1. In-Ga-Zn oxide (amorphous, 3:2:1 metal atomic ratio), O atom (bonded to 3 In and 1 Ga at 1.94 to 2.22 Å), defect-free, quenched sample 5: LAK on r²SCAN geometries (remark: such values missed their lab check; a learned potential made the glass) C_Q (e²qQ/h) of ¹⁷O 2.51 MHz
2. indium zinc oxide (amorphous, 1 In per 1 Zn), O atom (bonded to 2 In and 2 Zn; 3.13 Å from the defect) at an O vacancy (charge 0; the missing O was bonded to 3 In; nearest metals In at 2.0 Å, In at 2.3 Å, In at 2.6 Å, Zn at 3.2 Å and Zn at 3.3 Å): r2SCAN meta-GGA (remark: such values missed their lab check; a learned potential made the glass; it may ionize in a larger cell) C_Q (e²qQ/h) of ¹⁷O 2.65 MHz, electric field gradient asymmetry parameter 0.48